ZrHf2O (space group Cc)
functional: r²SCAN
energy of formation: -1.5 eV/atom

PdSeS (space group P2_12_12_1)
functional: r²SCAN+rVV10
energy of formation: -0.3 eV/atom

TiU8Sb8Te7 (space group I4mm)
functional: r²SCAN+rVV10
energy of formation: -0.7 eV/atom

Cu30Si2H (space group P4/mmm), NM calculation
functional: r²SCAN
energy of formation: 0.0 eV/atom